Simulation summary

crystal	symmetry	functional	near-Fermi-level density of states (DOS, window half-width ≈ 0.2 eV) [states/eV per atom]
Ti<sub>4</sub>IrZn	P4/mmm	DFT (LDA)	0.673